Computed values

Formula; Space group; Theory; Remark; Mixing enthalpy with respect to P6/mmm MgCo6Ge6 and P6/mmm MgCo6Si6 [meV atom⁻¹]
MgCo6Si4Ge2; P3m1; PBEsol; doubtful: the cell and its end members may not have kept one structure; 0.276